| Crystal | Case | Method | Remark | Binding energy E_b referenced to an isolated F atom, positive for a bound state, for the Fermi level at the valence band maximum of amorphous InGaZnO4 [eV] | Energy required to remove the F atom to a free atom, with the Fermi level at midgap of amorphous InGaZnO4 [eV] | Energy released on binding a free F atom, with the Fermi level at the conduction-band minimum of amorphous InGaZnO4 [eV] |
|---|---|---|---|---|---|---|
| V_O with added F near the a-Al2O3/a-InGaZnO4 interface | 1.6 Å into the amorphous InGaZnO4 from interface 2 | HSE06 | one site in one model; includes a wider rearrangement of the stack; a lower structure may be missing; not checked against measurements | 2.27 | 3.58 | 4.89 |